DFT results

1. Bi1 Sc1 Se2 Te1 in R3m: PBE+D3(BJ) formation energy -0.90 eV/atom